{"compound": "monoclinic ordered SnPtS₃Te₀.₅Se₀.₅", "space_group": "No. 8", "method": "HSE06+D3(BJ)", "E_form [eV atom⁻¹]": -0.5}
{"compound": "tetragonal Ti₅Rh₃", "space_group": "No. 123", "method": "GGA-PBEsol", "E_form [eV atom⁻¹]": -0.7}
{"compound": "tetragonal Ba₃Sc₂Cu₂O₅S₂", "space_group": "No. 139", "method": "vdW-DF-C09", "remark": "doubtful: it includes the strain energy of another functional's geometry", "E_form [eV atom⁻¹]": -2.7}
{"compound": "orthorhombic RuCuAl₂", "space_group": "No. 67", "method": "GGA-PBEsol", "E_form [eV atom⁻¹]": -0.5}